Calculated properties

According to GGA-PBEsol, the hexagonal ZrO (101̄1) surface (thickness t = 7.8 Å) has an electronic DOS in a window of about ±0.2 eV centered on the Fermi energy of 0.367 states/eV per atom.
At the optB86b-vdW level, a (010) film of Y2GeAs (about 11 Å thick (on the ordered crystal's own axes)) shows an electronic DOS in a window of about ±0.2 eV centered on the Fermi energy of 0.479 states/eV per atom.
According to HSE06 hybrid DFT, the (110) surface of Zr-Au-Zn compound ZrAuZn₂ (Fm3̄m, No. 225) (thickness t = 4.5 Å) (remark: doubtful) has an electronic DOS in a window of about ±0.2 eV centered on the Fermi energy of 0.619 states/eV per atom.
At the PET-OMat-S (machine-learned potential) level, Lu incorporated on the La sublattice (next to 3 As, 2 Bi and 1 Te) in La₆BiAs₃Te₂ (P1̄, No. 2) (1 in every 18 substituted) shows a substitution energy E_sub of 0.7 eV.
According to SevenNet-l3i5 (machine-learned potential), the Mg-Pt-Zn-In compound Mg₂Pt₂ZnIn (P4̄m2, No. 115) has a B0 of 81 GPa.
At the MACE-MPA-0 (machine-learned potential) level, Ga substituting for Zn (next to 6 Pd and 8 Zn) in Pd2Zn3 (R-3m) (1 in 21) shows a substitution energy E_sub of -0.2 eV.
According to HSE06+D3(BJ), HfSnS₂Te₂ (P3m1, No. 156) has an electronic DOS in a window of about ±0.4 eV centered on the Fermi energy of 0.247 states/eV per atom.
At the HSE06 hybrid DFT level, the (110) surface of Pd-Ni-Au compound Pd₂NiAu (P4/mmm, No. 123) (thickness t = 5.9 Å) (remark: doubtful: the cells may be in different spin or electronic states, so their differences needn't come from the stated change) shows a WF of 4.8 eV.
According to r2SCAN meta-GGA, the PdSeI₂ (100) surface (P1̄, No. 2) (thickness t = 12.3 Å) has a CBM depth below vacuum of 5.3 eV.
At the PET-OMat-S (machine-learned potential) level, Al2TeS (P4/mmm) shows a mean atomic volume of 22 A^3/atom.
At the r2SCAN meta-GGA level, a neutral Ga antisite on the Y site (14-fold site) in Y-Ag-In-Ga compound Y₄Ag₂InGa (R3̄m, No. 166) (32 atoms/cell) shows a mean outward relaxation of the nearest neighbours around the defect of -0.054 Å and a maximum host-atom displacement Δr_max of 0.390 Å.
At the r2SCAN meta-GGA level, the (101) surface of Zr5Te4 (I4/m) (3.6 Å film) shows a WF of 4.1 eV.
At the TPSS level, the (010) surface of PtGeTe (Pca21) (12.6 Å film) shows a WF of 4.9 eV.
According to rVV10, Rh substituting for Mo in 2H-MoSe2 (P63/mmc) (1 in 8) (remark: doubtful: the moment doesn't fit the electron count, so bands are partly filled on this k-mesh) has a total magnetization of the cell of 1.603 μB and a maximum local spin moment of 0.489 μB.
According to r2SCAN meta-GGA, a neutral vacant Br site in Mo₃S₃Br (R3̄, No. 148) (28 atoms/cell) has an electronic DOS in a window of about ±0.4 eV centered on the Fermi energy of 0.564 states/eV per atom.
At the HSE06 hybrid DFT level, Ti incorporated on the Zr sublattice in Hf-Zr-Al compound Hf₂Zr₂Al₃ (P6/mmm, No. 191) (1 in every 12 substituted) (remark: doubtful: it includes the strain energy of another functional's geometry) shows a substitution energy E_sub of 0.6 eV.
At the GGA-PBEsol level, the (101̄0) surface of Mg-Ir-Sn compound MgIr₂Sn₂ (P3̄m1, No. 164) (thickness t = 11.6 Å) shows a surface energy σ of 1.6 J/m2.
According to rev-vdW-DF2, a sheet of PtTa2S6 (C2/m) (2 layers) has an electronic DOS in a window of about ±0.2 eV centered on the Fermi energy of 0.136 states/eV per atom.
At the SCAN level, Sn substituting for Al in CoNiCuAl (F-43m) (1 in 8) (remark: doubtful: it includes the strain energy of another functional's geometry) shows a substitution energy E_sub of 1.5 eV.
According to r²SCAN+D3(BJ), a two-dimensional (2D) nanosheet of InGa₂Te₃ (indium gallium telluride) (Cm, No. 8) (1 ML) has a cleavage energy of 0.3 J/m2.
At the HSE06 hybrid DFT level, the Hg₃STe₂ (100) surface (Imm2, No. 44) (thickness t = 4.5 Å) shows an IP of 5.7 eV.
According to DFT-LDA, the (010) surface of Hf-Mo-Pd compound Hf₃Mo₂Pd (Cmmm, No. 65) (thickness t = 6.9 Å) (remark: doubtful: it includes the strain energy of another functional's geometry) has a surface energy σ of 3.0 J/m2.
According to HSE06 hybrid DFT, Co incorporated on the Al sublattice in D0c Pt₃Al (1 in every 8 substituted) has a maximum local spin moment of 2.711 μB.
According to mBEEF, Br incorporated on the S sublattice in Y₅SnS₄ (yttrium tin sulfide) (I4/m, No. 87) (1 in every 12 substituted) has an electronic DOS in a window of about ±0.4 eV centered on the Fermi energy of 0.392 states/eV per atom.